Computed values

A neutral In-on-Ti antisite (14-fold site) in Ti5InGa2 (I4/mcm) (32-atom cell, from the pure elements) was studied in GGA-PBEsol, where its energy of formation equals 0.5 eV.

The point defect V_Se^{×} (site 1 of 6) in ordered GeS0.125Se0.75Te0.125 (P1) (32-atom cell, μi = μi(pure element)) was studied in LDA (remark: doubtful: it includes the strain energy of another functional's geometry), where its energy of formation equals 2.3 eV.

The point defect Ga_V^{×} in Ga4V2Sc (I4/mmm) (28-atom cell, μi = μi(pure element)) was studied in PET-OMat-S (machine-learned potential), where its energy of formation equals 1.0 eV.

Within PET-OMat-S (machine-learned potential), the point defect V_Sb^{×} in MnLiSb (P4/nmm) (24-atom cell, μi = μi(pure element)) is found to have an energy of formation of 2.8 eV.